Calculated properties

Q: What does r2SCAN give for Ba2AuF6 (barium gold fluoride) (No. 64)?
A: The dNN(Au–F) is 2.07 Å and the dNN(Ba–F) is 2.62 Å.

Task: estimate the r2SCAN result for LiHgPO4 (I-4).
Answer: dNN(P–O) 1.55 Å, dNN(Li–O) 1.96 Å and dNN(Hg–O) 2.26 Å